With DFT (PBE), we obtain for WC-type CCr (-3% (0001) biaxial strain, out-of-plane dimension fixed) a lowest optical phonon at the zone centre (negative if imaginary) of 612.7 cm⁻¹.